Q: What does DFT-LDA give for CdHgSe6Zn4 (space group P3m1, trigonal)?
A: The volume is 24.0 Å³/atom.

Task: estimate the HSE result for Zr4Ga3Al (space group Pmm2).
Answer: volume 19.4 Å³/atom